{"compound": "β-silicon nitride", "system": "complex formed by a nitrogen vacancy and a hafnium dopant on a silicon site, N sublattice position coordinated by 3 Si atoms, mean separation 1.73 Å, total spin magnetization 1 μB (charge state +2), 0 μB (charge state +1)", "method": "r²SCAN", "remark": "one charge is never the lowest (negative U); one vibration describes it poorly; one charge would lose its carrier to a band; from an extrapolated curve; such values missed their lab check", "Huang-Rhys parameter for charge state +2, from the relaxed geometry of charge state +1": 43}
{"compound": "wurtzite AlN", "space_group": "P63mc", "system": "Be on Al's site next to Mg on Al's site, charge 0, spin 1, about C1 symmetry, nucleus: Al with 4 N at 1.83 to 1.89 Å, 1.89 Å from the atom with the most spin", "method": "PBEsol on HSE06 geometries", "remark": "the sign means little, as η is near 1", "e²qQ/h of ²⁷Al [MHz]": 4.75}
{"compound": "HfO₂ on SiO₂ (both amorphous)", "system": "Hf atom (bonded to 5 O at 1.93 to 2.19 Å and 1 H at 2.32 Å; bonded to the added H; 1.4 Å into the amorphous HfO2 from the interface) at an O vacancy with added H (charge +1; at the interface) in a stack", "method": "HSE06 ΔSCF", "remark": "atoms' shifts narrowly missed their lab check; one small model of the interface; the frozen core made Hf's shifts 21% too large in test molecules", "ΔEB(Hf 4f) relative to the same atom in the defect-free system [eV]": 0.46}
{"compound": "wurtzite gallium(III) nitride", "system": "complex formed by interstitial fluorine and a lithium dopant on a gallium site, total magnetic moment 0 μB for q = -1 and 1 μB for q = -2", "method": "HISS", "remark": "this method missed its lab check", "(-1/-2) double acceptor level above the valence band [eV]": 2.46, "(-1/-2) double acceptor level below the conduction band [eV]": 1.60}
{"compound": "ordered Hf₀.₅Zr₀.₅O₂", "space_group": "#7", "system": "complex formed by interstitial hydrogen and a tungsten dopant on a hafnium site, net magnetization 1 μB (q = 0), 2 μB (q = -1), metastable geometry for q = -1", "method": "HISS", "remark": "this method missed its lab check", "(0/-1) acceptor level above the valence band [eV]": 4.84, "(0/-1) acceptor level below the conduction band [eV]": 1.66}
{"compound": "clean GaAs(110)", "system": "surface Ga atom (bonded to 3 As, and to N of the adsorbate; 0.2 Å below the adsorbate-free surface's top heavy atom; one of 2 alike) beside intact adsorbed Sn(NMe2)4, adsorbed at an areal density of 0.74/nm²", "method": "r2SCAN ΔSCF on r2SCAN+rVV10 geometries", "remark": "its lab check passed, but had no case like this; partly dissociated, with a bond stretched by over 18%; its calibration, in a metal, may not carry over", "Ga 2p3/2 core-level binding energy (CLBE, from the surface's pre-adsorption vacuum level, aligned to one measured peak) [eV]": 1121.75}
{"compound": "HfO₂/Ge(001) interface", "system": "O atom (bonded to 1 Ge at 1.77 Å and 2 Hf at 2.24 to 2.40 Å; 3.7 Å from the defect's centre; 0.8 Å into the amorphous HfO2 from the interface) at a Ge dangling bond (backed by three Ge) with added F (charge 0; at the interface) in a stack", "method": "HSE06 ΔSCF", "remark": "atoms' shifts narrowly missed their lab check; one small model of the interface", "O 1s chemical shift from the average binding energy in the bulk-like region of the amorphous HfO₂ in the absence of the defect [eV]": 0.73}
{"compound": "elementary step CH₃CHCH₂* → CH₃CHCH* + H* on the Si-terminated (111) surface of CoSi₂ at a preadsorbed Si coverage of 16.1 nm⁻²", "system": "1.12 nm² of surface per periodic cell", "method": "rev-vdW-DF2", "remark": "not checked against measurements", "ΔEr (each adsorbed species calculated separately) [eV]": 0.33}
{"compound": "the aqueous oxidation of the Ge-Ge bond of Ge(OGeH3)2(GeH3)-GeH3 (a cluster model of germanium under its native oxide) by H2O2", "system": "3 further explicit waters, etchant at 1 mol/L, multistep oxidation", "method": "LC-ωPBE-D3(BJ)/SMD//B3LYP-D4", "remark": "this method missed its lab check", "Gibbs free energy of association of the separated reactants into the reactant complex at 25 °C [kJ/mol]": 19.2, "ΔG of the adduct intermediate with respect to the separate reactants at 25 °C [kJ/mol]": 88.6, "TS2 free energy at 25 °C referenced to infinitely separated reactants (Ge-O bond making, Ge-Ge and O-O bond breaking) [kJ/mol]": 150.6, "ΔGPC relative to isolated reactants (T = 25 °C) [kJ/mol]": -364.1}
{"compound": "Zn4SeS3", "space_group": "P-43m", "system": "interstitial Si, an ordered alloy", "method": "r2SCAN with HSE06 band edges", "remark": "a lower state may be missing; a charge may not be stable", "zero-phonon line (ZPL) for electron capture at q = +1 [eV]": 1.53, "Franck–Condon shift for electron capture at charge +1 [eV]": 0.46, "average vibrational quantum for electron capture by a centre of charge +1 [meV]": 39, "lower limit on the Huang–Rhys factor for electron capture by a center of charge +1": 11.7, "classical electron capture barrier for charge state +1 [eV]": 0.63, "300 K emission peak width (FWHM) for capture of a CBM electron by the +1 charge state [eV]": 0.40}
{"compound": "protonolysis reaction Ir(CH₃O)₂F₄(g) + CH₃OH(g) → Ir(CH₃O)₃F₃(g) + HF(g)", "method": "PW6B95-D3(BJ)//ωB97X-D3(BJ)", "remark": "the same calculation in ωB97M-V missed its lab check on activation energies; strong spin-orbit coupling is left out", "enthalpic barrier on the quartet potential energy surface at 298 K with respect to infinitely separated reactants [kJ/mol]": 118.8}
{"compound": "HfO₂ (polar orthorhombic, No. 29) doped with Mg and W on 6.25% and 6.25% of the cation sites respectively", "system": "no applied stress, one SQS realization with cell contents Hf₂₈Mg₂W₂O₆₄", "method": "r2SCAN+rVV10", "average clamped static dielectric constant": 21.9, "εa at fixed strain (static, long axis)": 19.3, "static dielectric tensor component ε22 at constant strain": 23.7, "static dielectric tensor component ε33 at fixed strain, with 3 along the polar axis c": 22.8}
{"compound": "initially bare (110)-oriented rutile SnO₂ after a surface uptake of 7.0 × 10¹⁴ HF/cm²", "system": "removal of one surface atom as H2O(g), simulation cell with a 1.29 nm² cross-section parallel to the surface", "method": "rev-vdW-DF2//r2SCAN+rVV10", "remark": "not checked against measurements; an upper bound; sensitive to the slab's thickness", "lowest removal energy found among the sites, with any ligands supplied by the surface [eV]": 0.86}
{"compound": "amorphous phase of Na₂Si₂O₅", "system": "one H2 molecule", "method": "transition-state theory on r2SCAN on r2SCAN+rVV10 geometries", "remark": "not checked against measurements; a learned potential made the glass; uncertain by an order of magnitude or more; a real film may be far more permeable; in some cells the top is approximate, as no saddle converged, or one of the path's saddles is unconfirmed, so the barrier may be too low, or a lower path may be missing", "log10 permeability in mol/(m s Pa) at 25 °C (dilute-gas limit, median of 5 cells)": -27.0, "log10 permeability in mol/(m s Pa) at 200 °C (dilute-gas limit, median of 5 cells)": -22.0, "log10 permeability in mol/(m s Pa) at 400 °C (dilute-gas limit, median of 5 cells)": -19.4}
{"compound": "Si-Si bond cleavage in Si(OH)₃-Si(SiH₃)₃ (a cluster model of silicon) by HF in aqueous solution", "system": "explicit solvation by 3 further H2O, 1 mol dm⁻³ etchant, by an associative mechanism", "method": "r2SCAN-D4/SMD//B3LYP-D4", "remark": "this method missed its lab check; the change with temperature is unreliable", "log10 of the pseudo-first-order Eyring rate constant per bond in s⁻¹ at 80 °C and 1 mol/L etchant": 4.0}
{"compound": "amorphous phase of GeSe₂", "system": "reaction Se-Se + CH3OH → Se-OCH3 + H-Se of one molecule with one Se-Se bond, on average for 3 bonds taken as representative", "method": "r2SCAN on r2SCAN+rVV10 geometries", "remark": "the same calculation in r2SCAN+rVV10 missed its lab check on reaction energies; a learned potential made the glass; at some sites it includes a lasting rearrangement of the glass", "ΔE_rxn (vs. free molecule + empty glass, negative = favourable) [eV]": 1.47}